First-principles data

MnAgCuSiTe4 [I-4] (lattice fixed to that of CuAgHgSiTe4) was studied in DFT (r2SCAN), where its maximum local spin moment equals 4.558 μ_B.
CeRbS2 [R-3m] was studied in PBEsol+U, where its maximum local spin moment equals 0.989 μ_B.
Within vdW-DF-cx, VCa2O3 [Immm] (-0.8% axial strain in the [010] direction) is found to have a maximum local spin moment of 2.478 μ_B.
Within MS-B86bl, TiV2MoO6 [R3] (-2.4% biaxial strain in the (11-20) plane) (remark: doubtful) is found to have a maximum local spin moment of 2.034 μ_B.